{"compound": "KVMoF6", "space_group": "F-43m", "method": "hybrid DFT (HSE06)", "maximum magnetic moment on an individual atom [μ_B]": 2.27, "saturation magnetisation μ_0M_s [T]": 0.00}